{"formula": "ordered W₀.₇₅Mo₀.₂₅Se₂", "sg": "P6̄m2", "case": "Cr replacing W (site 2 of 2), 1 out of 9", "xc": "rev-vdW-DF2", "remark": "doubtful", "unit-cell edge length a [Å]": 3.296, "unit-cell edge length c [Å]": 26.08, "avg. dopant–NN distance (6 neighbors) [Å]": 2.464, "relative change in volume per atom [%]": -0.667}
{"formula": "(001)-oriented NiCu₅ surface", "sg": "P2/m", "case": "thickness t = 12.5 Å", "xc": "EAM (force field)", "γ_surf [J m⁻²]": 1.5}
{"formula": "Ta", "sg": "Im-3m", "xc": "PBE", "DOS within ~0.2 eV of EF [states/eV per atom]": 1.352, "⟨vF⟩ [10⁵ m/s]": 5.868}
{"formula": "ordered RuNiSi₀.₅Ge₀.₅", "sg": "P3m1", "xc": "PBE", "unit-cell edge length a [Å]": 4.108, "unit-cell edge length c [Å]": 5.167, "crystal density [g/cm3]": 9.242, "average nearest-neighbour interatomic distance [Å]": 2.446, "min. internuclear distance [Å]": 2.417}
{"formula": "K₂RhF₆", "case": "thin (101̄0)-oriented layer, around 10 angstroms thick, outermost potassium swapped out for rubidium", "xc": "PBEsol", "highest spin magnetic moment among all atomic sites [μB]": 0.526}
{"formula": "SnGeO4", "sg": "Cmmm", "case": "(100) surface, 12.9 Å film", "xc": "PBEsol", "electron affinity [eV]": 7.2}
{"formula": "hexagonal CoNiP", "sg": "P6̄2m", "xc": "LAK", "remark": "doubtful: it includes the strain energy of another functional's geometry", "formation energy referenced to the P6̄2m phases of Ni₂P and Co₂P [meV atom⁻¹]": 36.77}
{"formula": "(0001)-oriented α-quartz SiO₂ surface", "case": "thickness t = 10.9 Å", "lab value": "bulk SiO2 (quartz, P3121): band gap 9.0 eV (approximate)", "xc": "HSE06@PBE", "calculated band gap [eV]": 5.7}
{"formula": "W2MoSi6", "sg": "C2/m", "case": "(100) surface, 15.6 Å film", "xc": "r2SCAN", "vacuum work function [eV]": 4.6}
{"formula": "CrW3C2N2", "sg": "Fmm2", "case": "neutral Cr-on-W antisite (next to 4 C and 2 N), under -2.4% of biaxial strain in the (001) plane (on the ordered crystal's own axes), 24-atom cell, from the pure elements", "xc": "r2SCAN", "remark": "doubtful: it includes the strain energy of another functional's geometry", "defect formation energy [eV]": 0.0}
{"formula": "Ba₄ScSbTa₂O₁₂", "sg": "P4/mmm", "xc": "MACE-MPA-0 (machine-learned potential)", "heat of formation [eV atom⁻¹]": -2.9}
{"formula": "ZrSnHf2Si4O16", "sg": "Immm", "xc": "PBE", "hole effective mass (harmonic mean over directions) [mₑ]": 1.664, "formation energy referenced to the Cmmm phases of SnHfSi₂O₈ and ZrHfSi₂O₈ [meV atom⁻¹]": -0.420}
{"formula": "ordered Al₀.₅Ga₀.₅P₀.₅As₀.₅", "sg": "Cm", "xc": "GFN1-xTB (tight binding)", "average volume per atom [Å³/atom]": 22}
{"formula": "Ba₄SrCdO₆", "sg": "Pmmm", "xc": "SevenNet-l3i5 (machine-learned potential)", "highest Γ-point phonon frequency of the simulation cell [cm^-1]": 407.1}
{"formula": "SrPbZrTiO₆", "sg": "Pmm2", "xc": "rSCAN", "remark": "doubtful", "average electron effective mass [mₑ]": 0.82}
{"formula": "(100)-oriented WGeSi surface", "sg": "I4mm", "case": "thickness t = 4.9 Å", "xc": "PBEsol", "DOS within ~0.2 eV of EF [states/eV per atom]": 0.466}
{"formula": "Mg₃ZnCd₂Te₆", "sg": "P31m", "xc": "PBEsol+D3", "hole effective mass (harmonic mean over directions) [mₑ]": 0.278}
{"formula": "ordered SrHf₀.₅Ti₀.₅O₃", "sg": "I4/m", "xc": "PBE", "remark": "doubtful", "hole effective mass (harmonic mean over directions) [mₑ]": 1.798}
{"formula": "(112̄0)-oriented LiCl surface", "sg": "P6₃mc", "case": "thickness t = 13.7 Å", "xc": "PBE", "average nearest-neighbour interatomic distance [Å]": 2.350, "distance between the top and bottom atomic planes of the slab [Å]": 11.92, "min. internuclear distance [Å]": 2.291}
{"formula": "TiMo₂WFe₈", "sg": "P3m1", "xc": "LDA", "heat of formation [eV atom⁻¹]": -0.2}
{"formula": "YAlO3", "sg": "R-3c", "case": "(11-20) surface, 5.3 Å film", "xc": "PBE", "valence band maximum below the vacuum level [eV]": 6.2}
{"formula": "ordered Mg₀.₇₅Zn₀.₂₅O", "sg": "Pm3̄m", "case": "Ag replacing Zn, 1 out of 4", "xc": "HSEsol", "calculated widest gap in the density of states around EF [eV]": 2.707, "calculated HOMO-LUMO energy gap ΔEHL [eV]": 0.000}
{"formula": "(100)-oriented RuCoNiCu surface", "sg": "I4̄m2", "case": "thickness t = 7.1 Å", "xc": "LDA", "DOS within ~0.2 eV of EF [states/eV per atom]": 1.629}
{"formula": "ScGe₂SbS₅", "sg": "P3m1", "case": "two-dimensional crystal, 1-layer", "xc": "HSE06", "remark": "doubtful", "electron affinity [eV]": 5.7}
{"formula": "(112̄0)-oriented RbSbF₆ surface", "sg": "R3̄", "case": "thickness t = 3.9 Å", "xc": "r2SCAN+D3(BJ)-ATM", "electron affinity [eV]": 3.3}
{"formula": "TeSe", "sg": "C2", "case": "(100) surface, 22.3 Å film", "xc": "PBEsol", "γ_surf [J m⁻²]": 0.5}
{"formula": "Pd2Pt2GeSi3", "sg": "Pm", "xc": "RPBE", "remark": "doubtful: it includes the strain energy of another functional's geometry", "formation energy referenced to the Pm phases of Pt₄GeSi₃ and Pd₄GeSi₃ [meV atom⁻¹]": -7.563}
{"formula": "Ni₃Zn₂Ga", "sg": "P4/mmm", "xc": "PBE", "bulk modulus B [GPa]": 148}
{"formula": "MgCdHg2Br8", "case": "sheet", "xc": "PBEsol+D3(BJ)", "calculated band gap [eV]": 2.5}
{"formula": "(101̄0)-oriented NiAs-type PtBi surface", "case": "thickness t = 11.3 Å", "xc": "PBEsol", "vacuum work function [eV]": 4.2}
{"formula": "diamond-cubic Ge", "sg": "Fd-3m", "case": "(111) surface, 19.7 Å film, hydrogen-capped", "xc": "PBEsol", "distance between the slab's top and bottom atomic planes, not counting H [Å]": 17.13, "shortest distance between non-H atoms [Å]": 2.450}
{"formula": "WMoO6", "sg": "Pmc21", "case": "sheet, 2 layers", "xc": "PBE", "remark": "doubtful", "electron affinity [eV]": 6.9}